Computed values

V-Zn-Au compound V6ZnAu (No. 200)
functional: PBEsol
compression modulus: 197 GPa